Computed values

FeMoS4Cl (space group P4/nmm) was studied in rVV10, where its net magnetization equals 0.00 μ_B/atom.